DFT results

[r²SCAN+rVV10] w-GaN:Sc with Sc at 8.33% of cation sites, (0001) film at -2% biaxial strain, one quasi-random Ga44Sc4N48 cell (remark: not checked against measurements): longitudinal bulk acoustic wave velocity along the c axis, open circuit = 8.18 km s⁻¹